formula, symmetry, case, method, remark, result
Ca3La3Pd4, "C2, No. 5", "neutral La antisite on the Pd site (site 3 of 3), 30-atom supercell", PBEsol, -, N(E) within ~0.4 eV of EF 0.845 states/eV per atom
Ti4O5, "I4/m, No. 87", "Ta incorporated on the Ti sublattice, dopant: Ta, 25%", HSE06, -, N(E) within ~0.4 eV of EF 0.227 states/eV per atom
CoNi2CuAl4, R-3m, "Ag substituting for Ni, 1 in 8", PBEsol, -, N(E) within ~0.4 eV of EF 0.387 states/eV per atom
Ag2CuSbS4, "I-42m, No. 121", "P incorporated on the S sublattice, substituted fraction x = 1/16", r2SCAN, -, N(E) within ~0.4 eV of EF 0.248 states/eV per atom
Ba3Cu2Fe2O5Se2, "Fmmm, No. 69", -, r2SCAN, "not the ground state; doubtful: the run may have ended in a false, metastable or unconverged electronic or spin state", N(E) within ~0.4 eV of EF 0.286 states/eV per atom; spin polarization near the Fermi level -47.79 %; largest single-site spin moment (m_max) 3.853 μ_B
Ti2InN MAX phase, -, "Pt incorporated on the Ti sublattice, substituted fraction x = 1/16", r2SCAN, -, N(E) within ~0.4 eV of EF 0.464 states/eV per atom
CoSn2, "I4/mcm, No. 140", "Na incorporated on the Co sublattice, substituted fraction x = 1/8", vdW-DF3-opt1, -, N(E) within ~0.4 eV of EF 0.594 states/eV per atom
NbTi3O8, "C2/m, No. 12", "neutral O vacancy (site 2 of 3), 36-atom supercell", r2SCAN, "doubtful: the average over energy may be far from the value at the Fermi level itself, and can even change the other way", N(E) within ~0.4 eV of EF 0.513 states/eV per atom